Computed values

With MACE-MPA-0 (machine-learned potential), we obtain for Ti4Co3IrRh4 in P2/c a mixing energy relative to TiIrRh and TiCoRh in the P2/c structure of 6.077 meV per atom.
With MACE-MPA-0 (machine-learned potential), we obtain for Ti8CoIr7Rh8 in P2 a mixing energy relative to TiIrRh and TiCoRh in the P2/c structure of 3.102 meV per atom.